Computed values

HSE06 predicts that NbFr2SeI5 (space group I4mm) has a theoretical band gap of 1.44 eV.
HSE12 gives Al4Ga3Sr (space group P4/mmm) a theoretical band gap of 0.00 eV.
r2SCAN predicts that ZrTl2F6 (space group P-3m1) (+1% biaxial strain in the (0001) plane) has a theoretical band gap of 5.42 eV.
HSE06 predicts that Ni4Pt (space group I4/m) has a theoretical band gap of 0.00 eV.
SCAN+rVV10 gives ilmenite NiTiO3 (space group R-3) (+4.5% uniaxial strain along [1-100]) (remark: not the ground state) a theoretical band gap of 2.35 eV.
HSEsol+SOC gives ordered ZnGaSnSb2.5P0.5 (space group C2) (remark: doubtful) a theoretical band gap of 0.21 eV.
HSE06 predicts that ordered SnSi1.5Ge0.5C2 (space group P3m1) (+1% uniaxial strain along [11-20], other dimensions held) has a theoretical band gap of 0.00 eV.
r2SCAN gives Zr2TiN (space group Immm) (on the lattice of HfZr2N) a theoretical band gap of 0.00 eV.
HSEsol gives Y6Ag3AuIn2 (space group I4mm) a theoretical band gap of 0.00 eV.
HSE06 gives barium cyanamide (space group C2/m) a theoretical band gap of 4.04 eV.
WC gives HgCd2STe2 (space group Imm2) a theoretical band gap of 0.00 eV.
r2SCAN predicts that InPtLi2 (space group F-43m) has a theoretical band gap of 0.00 eV.
MS2 gives ordered Hg0.5Zn0.5Te (space group P-4m2) (-1.5% biaxial strain in the (001) plane) a theoretical band gap of 0.23 eV.
r²SCAN+rVV10 predicts that AlBN2 (space group Pm) (at 10 GPa) has a theoretical band gap of 3.61 eV.
r²SCAN+D3(BJ)-ATM+SOC gives Lu3LaN2Se2F2 (space group Cm) (-1% biaxial strain in the (010) plane) a theoretical band gap of 2.06 eV.
r²SCAN+D3(BJ) predicts that ordered Mg0.25Cd0.5Hg0.25S (space group P3m1) has a theoretical band gap of 1.20 eV.